crystal  symmetry  case  method  remark  result
TiSi2  No. 70  Au at the Si position  RPBE on r²SCAN geometries  not checked against measurements  solution energy (against bulk Au and bulk Si) 1.62 eV
6-atom Cu cluster on bare β-Si3N4(0001)  -  most stable three-dimensional or standing geometry  r²SCAN+rVV10  the surface is metastable, as it has a lower form  shortest Cu-Cu distance within the cluster 2.34 Å; shortest distance to a surface N atom 1.91 Å; net Bader charge on the cluster 1.21 e; net Hirshfeld spin moment on the cluster 0.0 μB; adhesion energy against the free cluster frozen in this shape (positive if bound) 12.59 eV
amorphous In-Ga-Zn oxide (In:Ga:Zn = 5:1:3)  -  O atom (bonded to 1 Ga and 2 Zn; 2.90 Å from the defect) at interstitial H (charge -1; as H on metal; nearest metals In at 2.0 Å, In at 2.1 Å, In at 2.3 Å, Zn at 2.8 Å and Ga at 3.4 Å)  r²SCAN  not checked against measurements; a learned potential made the glass; usually not the lowest form at this charge; without the cell's charged background, about 0.2 eV higher per unit of positive charge; with the core hole its sign may differ  initial-state O 1s binding-energy shift (relative to its element's mean in the defect-free film) -0.20 eV; initial-state O 1s binding-energy shift (relative to the same atom without the defect) 0.02 eV
pristine Ru(0001)  -  band of the antisymmetric C-H stretch of CH3 bonded to Ru and Si (2 modes per cell) at the reacting site before the step Cl* + SiMe3* → SiMe3Cl (earlier: SiMe3Cl dissociates at its bond to Cl), supercell cross-section 1.0 nm²  r²SCAN+rVV10  not checked against measurements  infrared intensity (per cell, field normal to the surface) 0.3 km/mol
gaseous TiCl3(acac)  -  name: (acetylacetonato)trichlorotitanium  ωB97M-V without VV10//ωB97X-D3(BJ)  -  dipole moment 7.56 D
amorphous InGaZnO4  -  O atom (bonded to 1 In, 1 Ga and 1 Zn; 3.83 Å from the defect) at an O vacancy (charge +2; the missing O was bonded to 2 Ga and 1 Zn; nearest metals Ga at 2.3 Å, Zn at 2.4 Å, Ga at 2.4 Å, Ga at 3.1 Å and In at 3.5 Å)  LAK on r²SCAN geometries  such values missed their lab check; a learned potential made the glass  quadrupole coupling C_Q of ¹⁷O 4.78 MHz
CoCl2(10-14)  -  reaction Co* + 2 Cl* + CO(g) → Co vacancy + CoCl2(CO)(g) at a top Co atom (originally bonded to 5 Cl), 1.49 nm² cell  ωB97M-V//r²SCAN+rVV10  not checked against measurements; another spin state is close in energy  overall reaction energy per atom removed 3.33 eV
gaseous Si(O)Me  -  name: methyloxosilicon  ωB97X-D3(BJ)  -  Si-O distance 1.524 Å; Si-C distance 1.894 Å; C-Si-O angle 121 degrees
alpha-quartz SiO2  -  N interstitial, charge 0, spin 1/2, about C1 symmetry, nucleus: Si with 4 O at 1.61 to 1.62 Å, 2.74 Å from the atom with the most spin  DD-PBE0 on HSE06 geometries  -  net spin on the atom (in its Voronoi cell) 0.001 electrons
amorphous Al2O3 surface with an OH density of 7.2 nm⁻²  -  full inhibitor layer of CF3COOH (bound by CF3COOH + OH* → C2O2F3* + H2O), 1.11 nm² slab cell, inhibitor loading 3.6 molecules/nm²  rev-vdW-DF2//r²SCAN+rVV10  r2SCAN+rVV10 missed its lab check on layers' densities and losses; one patch of a glass that a learned potential made; the slab has a lower form  mean reaction energy per molecule -0.54 eV; reaction energy of putting back the most weakly held molecule -0.17 eV
gas-phase ion-pair formation e⁻ + AlH3(OMe2) → AlH3⁻ + Me2O⁺ + e⁻  -  -  B2GP-PLYP-D3(BJ)//ωB97X-D3(BJ)  not checked against measurements  thermochemical threshold energy at 0 K 10.52 eV
diamond cubic Si  -  Sn–vacancy pair, charge +1, spin 1/2, about C2h symmetry, nucleus: Si with 4 Si at 2.36 to 2.39 Å, 3.92 Å from the atom with the most spin, mean of 2 alike  DD-PBE0 on HSE06 geometries  sensitive to the k-mesh; the isotropic part lacks core polarization  isotropic ²⁹Si hyperfine coupling a -7.70 MHz; axial ²⁹Si hyperfine coupling b (A∥ = a + 2b) -1.97 MHz
gas-phase dissociative ionization e⁻ + IrCp(NCMe) → IrCp + MeCN⁺ + 2 e⁻  -  NCMe: acetonitrile  PBE0-D3(BJ)//ωB97X-D3(BJ)  not checked against measurements  thermochemical threshold energy at 0 K 13.69 eV
organosilicate glass (SiCOH) with one methyl group to each Si (modelled as Si22C22O33H66)  -  one Xe atom, at one cell's bottleneck, centred 1.92 Å from the nearest atom of the undisturbed glass, closest contact Xe to H 2.77 Å, at the transition state  r²SCAN+rVV10  the glass is a bond-switching model  harmonic wavenumber of the guest with the glass held still (highest mode) 80 cm-1; harmonic wavenumber of the guest with the glass held still (2nd highest mode) 70 cm-1
Zr5Al4  P63/mcm  r2SCAN structure  LAK + Boltzmann transport with a constant mean free path  the same calculation in r2SCAN missed its lab check; so anisotropic that a polycrystal's value can lie far from the mean  apparent carrier density from the size of the mean Hall coefficient at 295 K 1.81 ×10²² cm⁻³; Hall mobility at 295 K per nm of mean free path 1.75 cm²/(V s)
surface reaction CH3N(CH)CH3* → CH3N(CH)CH2* + H* on the Ni-terminated δ-Ni2Si(100) surface (axes b < a < c)  -  -  harmonic transition-state theory on r²SCAN+rVV10//rev-vdW-DF2  the same calculation in rev-vdW-DF2 missed its lab check on barriers  log10 of the forward rate constant in s⁻¹ (200 °C) 6.7; log10 of the forward rate constant in s⁻¹ (300 °C) 7.6; log10 of the forward rate constant in s⁻¹ (400 °C) 8.3; log10 of the backward rate constant in s⁻¹ (300 °C, per site at unit coverages) 8.2
an SnS-type monolayer of SnS  -  at +2% biaxial strain, relaxed from a polar start  LDA  not checked against measurements  2D stress along the armchair axis (positive if tensile) 0.87 N/m; 2D stress along the zigzag axis (positive if tensile) 1.22 N/m
amorphous In-Ga-Zn-O (In:Ga:Zn = 3:1:1)  -  O atom (bonded to 4 In; 3.53 Å from the defect) at interstitial H (charge +1; as a hydroxyl; nearest metals In at 2.6 Å, In at 2.7 Å, Zn at 2.9 Å, In at 2.9 Å and In at 3.1 Å)  HSE06 on r²SCAN geometries  such values missed their lab check; a learned potential made the glass; the sign means little, as η is near 1  quadrupole coupling C_Q of ¹⁷O -2.61 MHz
rutile TiO2  -  (111) film at 0% biaxial strain, space group P42/mnm, the ideal rutile cell's axes a ≤ b  PBEsol on r²SCAN+rVV10 geometries  not checked against measurements  mean Born effective charge of Ti along a 6.29 e; mean Born effective charge of Ti along b 6.29 e; mean Born effective charge of Ti along c 7.65 e; mean Born effective charge of O along a -3.14 e; mean Born effective charge of O along b -3.14 e; mean Born effective charge of O along c -3.83 e
hydroxylated monoclinic HfO2(-111) with terminal and bridging OH densities of 2.3 and 2.3 nm⁻² respectively  -  band of the bend of OH bonded to two Hf and Mo (the lower in wavenumber of 2 such; one mode per cell) at the reacting site after the step Mo(CO)6 → Mo(CO)5* + CO, supercell cross-section 1.3 nm²  PBEsol  not checked against measurements; the product may have lower forms; rough, from few k-points  infrared intensity (per cell, summed over both in-plane directions) 19 km/mol
Mo(110) with 3.6 F/nm² on the terrace  -  etch step *MoOF2 + *F → MoOF3(g) (the Mo is an adatom, and takes F from the terrace), 1.12 nm^2 surface supercell  RPBE//r²SCAN+rVV10  not checked against measurements; the open-shell product is less sure  reaction energy (to the separated products) 2.66 eV; desorption energy of the gaseous product (from its lowest adsorbed form found) 2.56 eV
ε-TiH2  I4/mmm  r2SCAN structure  r²SCAN  -  ballistic conductance per area (across the (001) plane) 0.506 ×10¹⁵ S/m²; ballistic conductance per area (across the (100) plane) 0.483 ×10¹⁵ S/m²; ballistic conductance per area (across the (110) plane) 0.461 ×10¹⁵ S/m²; ballistic conductance per area (across the (101) plane) 0.491 ×10¹⁵ S/m²; ballistic conductance per area (across the (111) plane) 0.482 ×10¹⁵ S/m²
Mo((CH3)3CN)2(N(CH3)2)2 adsorbed on Si-terminated hexagonal MoSi2(10-11)  -  -  optB88-vdW//rev-vdW-DF2  the same calculation in rev-vdW-DF2 missed its lab check on binding energies; some starts fell apart, so it may be short-lived  harmonic free energy of adsorption at 10 Pa (200 °C) -0.35 eV; harmonic free energy of adsorption at 10 Pa (300 °C) 0.06 eV; harmonic free energy of adsorption at 10 Pa (400 °C) 0.46 eV
interstitial H in amorphous In-Ga-Zn-O with an In:Ga:Zn atomic ratio of 1:3:6  -  154-atom cell, configuration 2  HSE06 (relaxed in HSE06)  a learned potential made the glass; the activation energy is too high, to judge by measurements  long-range migration barrier from the deepest site (charge +1) 1.30 eV